Calculated properties

Be5Ge2Si3N10 (C222, No. 21), (111) face | r2SCAN (remark: may be polar) | surface energy: 2.81 J/m2
Zr6Ni7Sn6 (P3m1, No. 156), (10-13) face, spin polarisation off | r2SCAN | surface energy: 1.87 J/m2
Cs2SnGeBr6 (R3) | r²SCAN+rVV10 | magnetic moment: 0.00 μB/atom
Ta7AsS (P4/mmm, No. 123) | a learned potential, on a structure that the potential relaxed and DFT didn't | volume by a learned potential, on a structure that it relaxed and DFT didn't: 18.76 Å³ per atom | formation energy by a learned potential, on a structure that it relaxed and DFT didn't: -0.339 eV per atom | energy above rivals by a learned potential, on a structure that it relaxed and DFT didn't: 114 meV per atom
PtAlSi (P4_2/mmc, No. 131), (112) face | r2SCAN | surface energy: 1.52 J/m2
MgHf(BO3)2 (R-3, No. 148) | r2SCAN | formation energy: -3.07 eV/atom
RbHf2N3 (I4/mmm, No. 139) | r2SCAN | density: 8.60 g/cm³ | cohesive energy: 6.18 eV/atom
TlF3·H2O (C2/m, No. 12) | r²SCAN+rVV10 | volume: 10.7 Å³/atom
LiTaTe2 (P6_3/mmc, No. 194) | r²SCAN+rVV10 | formation energy: -0.64 eV/atom
KBa2Bi5O12 (P1, No. 1) | r2SCAN | density: 7.83 g/cm³ | energy above competing phases: 31 meV/atom | cohesive energy: 4.14 eV/atom
Na5InC12(BH4)2 (P3m1, No. 156) | r²SCAN+rVV10 | shear modulus: 50 GPa | Young's modulus: 121 GPa
WNiB (Pnma, No. 62) | PBEsol | volume: 10.2 Å³/atom